First-principles data

low-density amorphous structure of InGaZnO₄ at 4.75 grams per cubic centimetre, O atom (bonded to 1 In, 1 Ga and 2 Zn; 3.30 Å from the defect) at interstitial H (charge -1; as H on metal; nearest metals Ga at 1.7 Å, Zn at 1.7 Å, Zn at 3.4 Å, In at 3.6 Å and Zn at 3.6 Å) by HSE06 on r2SCAN geometries (remark: such values missed their lab check; a learned potential made the glass; usually not the lowest form at this charge; the sign means little, as η is near 1) -> C_Q(¹⁷O) -3.30 MHz